DFT results

crystal  symmetry  system  method  E_ads(O) on a metal or metalloid ion [eV]
TcNi₄Mg₁₄LiO₂₀ (001) surface  No. 11  on: cation  r²SCAN+U  -0.08
dimolybdenum trioxide (100) surface  No. 60  on: cation  r²SCAN+U  -0.68